Simulation summary

Compound & Space group & Method & E − E(Cmce) [meV/atom] \\
\hline
carbon diselenide & Pa-3 & DFT (LDA) & 661.2 \\